DFT results

When NaBaPoBr (space group P4/nmm) is calculated with r²SCAN, the calculated density is 5.15 g/cm³, the E_compound − E_competing phases is 111 meV/atom and the cohesive energy per atom is 3.39 eV per atom.
We ran r²SCAN+rVV10 on NiScAlS₄ (space group Cmc2₁) and found that its maximum atomic magnetic moment μ_max is 1.44 Bohr magnetons, its saturation magnetic polarisation J_s is 0.00 T and its min(E_non-FM) − E_FM is -17 meV per magnetic atom.
We ran r²SCAN on Ba₅NiO₂ (space group P3̄m1) (remark: the magnetic order is undecided) and found that its maximum atomic magnetic moment μ_max is 0.39 Bohr magnetons, its saturation magnetic polarisation J_s is 0.00 T and its absolute spin polarisation at the Fermi level is 61 %.
We ran r²SCAN+U on CuSO₄ (space group C2/c) and found that its energy by which the lowest altermagnetic ordering is favored over its best non-AM competitor is -1.5 meV per magnetic atom.
We ran r²SCAN on Fe₄In₄Th₈As₃PO₂₀ (space group P4mm) and found that its formation enthalpy is -2.80 eV per atom.
We ran r²SCAN on Ga₂TiO₄ (space group P2/m) and found that its net magnetic moment μ is 0.00 μ_B/atom.
We ran r²SCAN+U on Fe2MoO6 (space group Cc) and found that its spin-spiral energy gain over the lowest collinear state is 9.8 meV per magnetic atom, its twist rate of the spin spiral is 287 ° per nm, its spin-spiral period length 2π/q is 13 Å and its spin-spiral turn angle between the closest neighbors that turn, measured from collinear alignment is 49 degrees.
When Zn₅MnO₅(OH)₆F (space group P3m1) is calculated with HSE, the theoretical minimum direct band gap is 1.22 eV.
We ran PBEsol+DMFT at 600 K with a fixed double counting, paramagnetic on Co₉Si (space group Imma) (double counting: fixed, bands: pbesol, kelvin: 600) and found that its E_g (DMFT, paramagnetic) is 0.0 eV, its mass enhancement m*/m from DFT+DMFT is 3.39, its linear specific-heat coefficient γ (DMFT, per f.u.) is 372.3 mJ/(mol K²), its maximum persistent local moment μ_loc (one Cartesian component, paramagnetic DMFT) is 1.26 Bohr magnetons and its maximum instantaneous local moment along a single axis (DMFT) is 1.76 Bohr magnetons.
We ran r²SCAN+U on NiPd₂O₃ (space group Pnma) and found that its net magnetic moment μ is 0.00 μ_B/atom.
We ran r²SCAN+rVV10 on the (10-10) surface of NaCdBi (space group P63mc) and found that its surface energy is 0.54 J/m2.
When Cs2NiBi2 (space group Cmcm) (no spin) is calculated with r²SCAN, the mean atomic volume is 42.3 A^3/atom.
When the (331) surface of Au (space group Fm-3m) is calculated with r²SCAN, the vacuum work function is 4.98 eV. Experimentally, Au (Fm-3m) has a work function of 5.2 eV (clean surface, UPS).
When CdBe₂O₃ (space group P6₁) is calculated with r²SCAN, the theoretical minimum direct band gap is 3.00 eV.
We ran HSE on Ba₁₁Ir₃O₁₈(O₂)₂ (space group C222₁) and found that its theoretical electronic band gap is 2.13 eV.
When As₂TeS₂ (space group P2₁/c) is calculated with r²SCAN+rVV10, the formation enthalpy is -0.12 eV per atom.